First-principles data

Compound, System, Functional, Remark, Result
gaseous ZrCl3(NEt2), name: trichloro(diethylamido)zirconium, binary-encounter-Bethe (BEB) theory on G0W0 levels//ωB97X-D3(BJ), not checked against measurements, maximum total electron ionization cross section σ_max 28.3 Å²; electron energy at the ionization cross section maximum 72 eV
gas-phase ion-pair formation e⁻ + TePhCl → TePh⁺ + Cl⁻ + e⁻, -, PBE0-D3(BJ)//ωB97X-D3(BJ), not checked against measurements, thermochemical reaction threshold ΔE(0 K) 6.92 eV